Calculated properties

tetragonal HfZrCSi in P4/mmm / DFT-PBEsol (remark: without LO-TO splitting) / highest phonon wavenumber at q = 0 (without LO–TO splitting) 476 1/cm
V2CN in P-6m2 / DFT-PBEsol (remark: without LO-TO splitting) / highest phonon wavenumber at q = 0 (without LO–TO splitting) 709 1/cm